DFT results

HSE06 run on As-terminated ErAs(001)/GaAs(001) heterointerface with Ge substituted for Ga, sheet concentration of 1.56×10¹⁴ atoms/cm² (remark: the Fermi level reaches a band edge; a coarse k-mesh; a lone dopant may differ; an idealized interface; the same calculation in r2SCAN failed its lab check on Si and Ge) finished: ΔφBn, doped minus clean interface = -0.56 eV
r²SCAN run on Te in place of Si at the interface of Ti5Si3(0001) on Si(111), 0.65×10¹⁴ per cm² (remark: another sort of site lies lower; an idealized interface; this method failed its lab check) finished: ΔφBn, doped minus clean interface = -0.08 eV
HSE06 run on interfacial phosphorus impurity on germanium lattice sites, NiGe(101) on Ge(111), sheet concentration of 1.79×10¹⁴ atoms/cm² (remark: a coarse k-mesh; an idealized interface; the same calculation in r2SCAN failed its lab check) finished: ΔφBn, doped minus clean interface = 0.08 eV
HSE06 run on Sb in place of N at the interface of Pt(001) on GaN(0001), 1.42×10¹⁴ per cm² (remark: a nearly equal site gives another shift; carriers limit the shift; a coarse k-mesh; a lone dopant may differ; an idealized interface; the same calculation in r2SCAN failed its lab check on Si and Ge) finished: ΔφBn, doped minus clean interface = -1.07 eV
r²SCAN run on interfacial indium impurity on germanium lattice sites, NiGe(010) on Ge(001), sheet concentration of 0.78×10¹⁴ atoms/cm² (remark: the Fermi level reaches a band edge; an idealized interface; this method failed its lab check) finished: ΔφBn, doped minus clean interface = 0.01 eV
r²SCAN run on interfacial tin impurity on silicon lattice sites, TiSi(010) on Si(110), sheet concentration of 1.59×10¹⁴ atoms/cm² (remark: an idealized interface; this method failed its lab check) finished: ΔφBn, doped minus clean interface = 0.06 eV
r²SCAN run on interfacial germanium impurity on silicon lattice sites, TiSi(001) on Si(111), sheet concentration of 1.95×10¹⁴ atoms/cm² (remark: an idealized interface; this method failed its lab check) finished: ΔφBn, doped minus clean interface = -0.01 eV
HSE06 run on interstitial F at the NiGe(001)/Ge(001) interface, sheet concentration of 1.03×10¹⁴ atoms/cm² (remark: another sort of site lies lower; the Fermi level reaches a band edge; a coarse k-mesh; an idealized interface; the same calculation in r2SCAN failed its lab check) finished: ΔφBn, doped minus clean interface = 0.02 eV
r²SCAN run on Se in place of Si at the interface of C49-TiSi2(010) on Si(001), 0.84×10¹⁴ per cm² (remark: an idealized interface; this method failed its lab check) finished: ΔφBn, doped minus clean interface = 0.13 eV
r²SCAN run on PtSi(110)/Si0.5Ge0.5(111) interface with interstitial Cl, sheet concentration of 0.63×10¹⁴ atoms/cm² (remark: the Fermi level reaches a band edge; an idealized interface; this method failed its lab check) finished: ΔφBn, doped minus clean interface = 0.00 eV
HSE06 run on N in place of Si at the interface of C49-TiSi2(131) on Si(111), 1.3×10¹⁴ per cm² (remark: another sort of site lies lower; a nearly equal site gives another shift; this method puts another site lower; an idealized interface; the same calculation in r2SCAN failed its lab check) finished: ΔφBn, doped minus clean interface = 0.06 eV
r²SCAN run on Ti(0001)/4H-SiC(0001) contact with Y substituted for Ti at the interface, sheet concentration of 3.05×10¹⁴ atoms/cm² (remark: an idealized interface; this method failed its lab check on Si and Ge) finished: ΔφBn, doped minus clean interface = 0.04 eV
HSE06 run on O_As at the NiAl(001)/GaAs(001) interface, sheet concentration of 1.56×10¹⁴ atoms/cm² (remark: a coarse k-mesh; an idealized interface; the same calculation in r2SCAN failed its lab check on Si and Ge) finished: ΔφBn, doped minus clean interface = 0.07 eV
r²SCAN run on H interstitial at the Mo(110)/4H-SiC(0001) interface, sheet concentration of 0.61×10¹⁴ atoms/cm² (remark: an idealized interface; this method failed its lab check on Si and Ge) finished: ΔφBn, doped minus clean interface = 0.01 eV
r²SCAN run on Al(001) contact on Si(001) with interfacial Si replaced by S, sheet concentration of 0.42×10¹⁴ atoms/cm² (remark: an idealized interface; this method failed its lab check) finished: ΔφBn, doped minus clean interface = -0.07 eV
HSE06 run on Mg in place of Ga at the interface of TiN(111) on GaN(10-10), 3.03×10¹⁴ per cm² (remark: a lone dopant may differ; an idealized interface; the same calculation in r2SCAN failed its lab check on Si and Ge) finished: ΔφBn, doped minus clean interface = 0.90 eV